Simulation summary

With RPBE//rev-vdW-DF2, we obtain for the decomposition of chemisorbed or physisorbed CNH to surface-bound CN and H on Al/Ni-terminated NiAl(110) (remark: not checked against measurements) a reaction energy at infinite separation of the adsorbed species of -0.08 eV. With rev-vdW-DF2, we obtain for the surface reaction Ir(CH2CHCHCH2)(ads) + O(ads) → Ir(CH2CHCCH2)(ads) + OH(ads) on Ir(111) (remark: this method puts whole depositions too far uphill) a reaction energy at infinite separation of the adsorbed species of 0.42 eV. With HSE06-D3(BJ)//r2SCAN+rVV10, we obtain for the reaction Ge-H* + SiMe3(NMe2) → Ge-SiMe3* + HNMe2 (SiMe3(NMe2) = (dimethylamino)trimethylsilane) on germanium (100) surface, 2×1 dimer reconstruction, with one hydrogen atom on each dimer atom (cell footprint 1.28 nm²) (remark: not checked against measurements) a final-state energy with products adsorbed, relative to reactants at infinite separation of -0.69 eV, a net reaction energy with reactants and products at infinite separation of -0.34 eV and an energy cost of desorbing the volatile by-product of 0.35 eV. With rev-vdW-DF2, we obtain for CCCCC* → CCCC* + C* on Si-terminated tetragonal WSi2(112) (remark: not checked against measurements; the surface itself rearranges) a reaction energy at infinite separation of the adsorbed species of 0.86 eV.